DFT results

Within DFT-LDA, CoAg(10-10) surface (R-3m, #166) (6.3-Å-thick slab) is found to have a mean density of states in a window of roughly ±0.2 eV centred on E_F of 1.295 states/eV per atom, a spin polarization near E_F of -73.54 % and a largest local magnetic moment (spin contribution) of 1.847 μ_B.

Within optB88-vdW, ordered TaAs0.5P0.5(010) surface (Imm2, #44) (5.0-Å-thick slab) is found to have a mean density of states in a window of roughly ±0.2 eV centred on E_F of 0.878 states/eV per atom.

PtNiSi2(110) surface (P4mm, #99) (9.2-Å-thick slab) was studied in RPBE, where its mean density of states in a window of roughly ±0.2 eV centred on E_F equals 0.230 states/eV per atom.

Within WC, NbSSe (R3m, #160) is found to have a mean density of states in a window of roughly ±0.2 eV centred on E_F of 0.886 states/eV per atom and a mean Fermi speed of 2.327 10⁵ m/s.

Within DFT (PBEsol), FeB4(010) surface (Pnnm, #58) (7.9-Å-thick slab) (remark: doubtful) is found to have a mean density of states in a window of roughly ±0.2 eV centred on E_F of 0.373 states/eV per atom.

Pb2Si (Imm2, #44) was studied in DFT (PBE), where its mean density of states in a window of roughly ±0.2 eV centred on E_F equals 0.216 states/eV per atom.

Within DFT (PBE), AuAg2(10-11) surface (P-3m1, #164) (12.0-Å-thick slab) is found to have a mean density of states in a window of roughly ±0.2 eV centred on E_F of 0.303 states/eV per atom.

Within DFT (PBEsol), InC(0001) surface (P63/mmc, #194) (5.0-Å-thick slab) is found to have a mean density of states in a window of roughly ±0.2 eV centred on E_F of 0.710 states/eV per atom.

Hf4Al2CN(11-20) surface (P-3m1, #164) (4.8-Å-thick slab) was studied in DFT (PBEsol), where its mean density of states in a window of roughly ±0.2 eV centred on E_F equals 0.653 states/eV per atom.

L11 PtPd(11-20) surface (R-3m, #166) (9.6-Å-thick slab) was studied in DFT-LDA, where its mean density of states in a window of roughly ±0.2 eV centred on E_F equals 1.917 states/eV per atom.

Within DFT-LDA, the (110) surface of K (Im-3m) (3.7 Å film) is found to have a mean density of states in a window of roughly ±0.2 eV centred on E_F of 0.740 states/eV per atom.

Within DFT (PBE), the (010) surface of RuNi3N (C2/m) (8.9 Å film) is found to have a mean density of states in a window of roughly ±0.2 eV centred on E_F of 0.986 states/eV per atom.

Within DFT (PBE), the (100) surface of PdNiGe2 (Pmn21) (5.3 Å film) is found to have a mean density of states in a window of roughly ±0.2 eV centred on E_F of 0.446 states/eV per atom.

Within DFT (PBE), TiWGa6(010) surface (C2/m, #12) (5.7-Å-thick slab) is found to have a mean density of states in a window of roughly ±0.2 eV centred on E_F of 0.584 states/eV per atom.

Within r2SCAN meta-GGA, ordered Zr0.5Ti0.5N(11-20) surface (R-3m, #166) (9.3-Å-thick slab) (remark: doubtful) is found to have a mean density of states in a window of roughly ±0.2 eV centred on E_F of 0.362 states/eV per atom.

Within DFT (PBE), CoCuAl2(110) surface (Cmme, #67) (8.5-Å-thick slab) is found to have a mean density of states in a window of roughly ±0.2 eV centred on E_F of 0.517 states/eV per atom.

Within DFT-LDA, the (001) surface of WGeSi (Cmcm) (9.2 Å film) is found to have a mean density of states in a window of roughly ±0.2 eV centred on E_F of 0.604 states/eV per atom.

The (100) surface of TaRuN (P4/nmm) (4.5 Å film) was studied in DFT (PBE), where its mean density of states in a window of roughly ±0.2 eV centred on E_F equals 0.951 states/eV per atom.

Within DFT (PBE), Ti2CuAl3(010) surface (Cm, #8) (7.7-Å-thick slab) is found to have a mean density of states in a window of roughly ±0.2 eV centred on E_F of 0.985 states/eV per atom.

A two-dimensional (2D) nanosheet of TiSTe (P3m1, #156) (3 monolayers) was studied in r2SCAN meta-GGA (remark: doubtful), where its mean density of states in a window of roughly ±0.2 eV centred on E_F equals 0.316 states/eV per atom.

Within DFT (PBE), PtBi2 (I4/mmm, #139) is found to have a mean density of states in a window of roughly ±0.2 eV centred on E_F of 0.434 states/eV per atom and a mean Fermi speed of 7.614 10⁵ m/s.

Within DFT (PBE), the (11-20) surface of ZnSiAsSb (R3m) (6.1 Å film) is found to have a mean density of states in a window of roughly ±0.2 eV centred on E_F of 0.480 states/eV per atom.

Within PBE+D3(BJ), 1T-TaS2 is found to have a mean density of states in a window of roughly ±0.2 eV centred on E_F of 0.465 states/eV per atom and a mean Fermi speed of 5.600 10⁵ m/s.

Within r2SCAN+rVV10, a two-dimensional (2D) nanosheet of SnMoSSe3 (Cm, #8) (1-layer) (remark: doubtful) is found to have a mean density of states in a window of roughly ±0.2 eV centred on E_F of 0.348 states/eV per atom.

CoCuSi2(010) surface (Pmn21, #31) (15.5-Å-thick slab) was studied in DFT (PBEsol), where its mean density of states in a window of roughly ±0.2 eV centred on E_F equals 0.406 states/eV per atom.

AuAg(10-10) surface (R-3m, #166) (4.2-Å-thick slab) was studied in DFT (PBEsol), where its mean density of states in a window of roughly ±0.2 eV centred on E_F equals 0.312 states/eV per atom.

Within DFT (PBE), MoAl12(001) surface (Im-3, #204) (11.4-Å-thick slab) is found to have a mean density of states in a window of roughly ±0.2 eV centred on E_F of 0.410 states/eV per atom.

ZrFePdSi2 (I-4m2, #119) was studied in DFT (PBE), where its mean density of states in a window of roughly ±0.2 eV centred on E_F equals 0.548 states/eV per atom, its G_H equals 88.65 GPa, its E_VRH equals 227.3 GPa, its elastic tensor component C11 equals 266.9 GPa, its elastic tensor component C12 equals 126.2 GPa and its elastic tensor component C13 equals 117.8 GPa.

The (100) surface of ZrTiSi2 (Pmn21) (7.5 Å film) was studied in DFT-LDA, where its mean density of states in a window of roughly ±0.2 eV centred on E_F equals 0.605 states/eV per atom.

MnFeB8(110) surface (P2/m, #10) (10.0-Å-thick slab) was studied in DFT-LDA (remark: doubtful), where its mean density of states in a window of roughly ±0.2 eV centred on E_F equals 0.260 states/eV per atom.

FeNiTe2 (P-3m1, #164) was studied in DFT (PBE), where its mean density of states in a window of roughly ±0.2 eV centred on E_F equals 0.935 states/eV per atom and its mean Fermi speed equals 3.037 10⁵ m/s.

Within WC, TiPdSi2(010) surface (P21/m, #11) (7.1-Å-thick slab) is found to have a mean density of states in a window of roughly ±0.2 eV centred on E_F of 0.638 states/eV per atom.